Computed values

Compound, Space group, System, Functional, Remark, Result, lab value
MgCd4Se2Te3, I-4m2, -, DFT-PBEsol, -, a-axis length 4.490 angstrom; lattice parameter c 31.06 angstrom; density 5.382 g/cm3; avg. NN distance rNN 2.712 angstrom, -
HfWO4, Pc, -, PW91, -, density of states within about 0.4 eV of the Fermi energy 0.340 states/eV per atom, -
Ba2OS, R-3m, -, DFT-PBEsol, -, a-axis length 4.149 angstrom; lattice parameter c 20.62 angstrom; density 5.229 g/cm3; avg. NN distance rNN 2.887 angstrom; shortest Ba–neighbor distance in the first coordination shell 2.821 angstrom; d_max from Ba to its first coordination shell 3.087 angstrom, -
MgInGe, F-43m, -, PET-OMAD-S (machine-learned potential), without LO-TO splitting, ω_max(Γ) 173 cm⁻¹, -
SrRuSe3, Pm-3m, -, RPBE, -, density of states within about 0.2 eV of the Fermi energy 1.882 states/eV per atom, -
CrNbN2, P-6m2, spins alternating (0001) planes, DFT-PBE, -, net spin moment 0.0 μB per atom, -
CdI2-type MgBr2, P-3m1, -, PET-OMat-S+D3(BJ) (machine-learned potential), -, Voigt–Reuss–Hill shear modulus 12.44 GPa; modulus of elasticity (Hill average) 32.12 GPa; elastic stiffness coefficient c11 67.00 GPa; elastic stiffness coefficient c12 19.59 GPa; elastic stiffness coefficient c13 9.84 GPa; elastic stiffness coefficient c33 33.86 GPa, -
wurtzite beryllium monosulfide, -, -, GW (G₀W₀@PBE), -, calculated direct band gap 6.657 eV, -
ScLuAl2O6, P-3m1, -, rSCAN, doubtful, electron effective mass m* 0.43 m0, -
rutile TiO2, P42/mnm, -0.75% biaxial strain in the (001) plane, GFN1-xTB (tight binding), -, calculated direct band gap 1.471 eV, "unstrained TiO2 (rutile, P42/mnm): smallest direct gap = 3.2 eV"
CuSb4AlTe8, C2/m, +2% uniaxial strain along [010], PBE0, -, calculated band-gap energy 0.2 eV, -
CuMnSb, I-4m2, -1% biaxial strain in the (001) plane, DFT-PBE, -, atomic volume 19 Å³/atom, -